Crystal & Space group & System & Theory & Remark & Result \\
\hline
SiC & - & diffusion of the Bi$_{Si}$-V$_{Si}$ complex, 4H, q = -2, unpaired electrons: 1 & HSE06 & this method missed its lab check & migration barrier (within the (0 0 1) plane) 3.43 eV \\
ordered In$_{0.5}$Ga$_{0.5}$As & - & diffusion of interstitial Au, ordered zinc-blende, q = +1 & r2SCAN & - & migration barrier (within the (0 0 1) plane) 0.48 eV \\
AlN & - & diffusion of interstitial Ni, q = 0 & CCSD(T) embedded in RPA+ & this method missed its lab check & migration barrier (within the (0 0 1) plane) 1.02 eV \\
ZnO & - & diffusion of interstitial Ru, q = +2 & HSE06 & At the highest saddle the closed shell isn't the lowest electronic state; If the spin changes on the way, to 4 unpaired electrons, the barrier in r2SCAN in the smaller cell could be as low as 1.13 eV; If the spin changes on the way, to 2 unpaired electrons, the barrier in r2SCAN could be as low as 1.01 eV; If the spin changes on the way, to 2 unpaired electrons, the barrier in HSE06 could be as low as 1.35 eV & migration barrier (within the (0 0 1) plane) 1.98 eV \\
Si$_2$N$_2$O & - & diffusion of interstitial H, orthorhombic, q = +1 & CCSD(T) embedded in RPA+ & this method missed its lab check & migration barrier (along [0 0 1]) 1.73 eV \\
Si$_3$N$_4$ & - & diffusion of interstitial Ag, β-phase, q = +1 & HSE06 & this method missed its lab check & migration barrier (along [0 0 1]) 0.07 eV \\
In$_2$O$_3$ & - & diffusion of interstitial Fe, bixbyite, q = +3, unpaired electrons: 5 & r2SCAN & this method missed its lab check & migration barrier (in all three dimensions) 1.07 eV \\
TiSrO$_3$ & - & diffusion of interstitial Ca, tetragonal, q = +2 & CCSD(T) embedded in RPA+ & this method missed its lab check & migration barrier (in all three dimensions) 1.53 eV \\
HfO$_2$ & - & diffusion of interstitial S, monoclinic, q = +2 & CCSD(T) embedded in RPA+ & this method missed its lab check & migration barrier (within the (1 0 0) plane) 2.61 eV \\
rhombohedral TaLiO$_3$ & R3c, rhombohedral & diffusion of the Cl$_{O}$-V$_{O}$ complex, rhombohedral, q = +3 & HSE06 & The guest and the vacancy have formal charges of one sign, so they may repel, and be kept together only by the definition & migration barrier (within the (0 0 1) plane) 1.30 eV; top of the highest hop in which the guest moves 0.64 eV \\
ZnTe & - & diffusion of interstitial Hf, q = +1, unpaired electrons: 3 & HSE06 & The search reached its limit of time before it had tried every likely hop, so a lower path is likelier than usual; If the spin changes on the way, to 1 unpaired electrons, the barrier in r2SCAN could be as low as 0.99 eV; this method missed its lab check & migration barrier (in all three dimensions) 1.76 eV \\
ZnSe & - & diffusion of interstitial Sn, q = 0 & RPA+ on HSE06's orbitals & this method missed its lab check & migration barrier (in all three dimensions) 0.53 eV \\